Computed values

crystal	system	method	remark	oxygen-17 quadrupolar coupling C_Q [MHz]	quadrupolar asymmetry parameter ηQ
non-crystalline InGaZnO4	O atom (of a hydroxyl; neighbours Ga at 1.90 Å (which has 4 O), In at 2.25 Å (6 O); H at 0.988 Å; 0.99 Å from the defect) at interstitial H (charge -1; as a hydroxyl; nearest metals Ga at 2.4 Å, In at 2.6 Å, Ga at 2.7 Å, Zn at 2.8 Å and In at 3.3 Å)	HSE06 on r2SCAN geometries	such values missed their lab check; a learned potential made the glass; it may ionize in a larger cell; metals trap two of the electrons, and in HSE06 such forms are almost never as stable as charge +1	6.53	0.72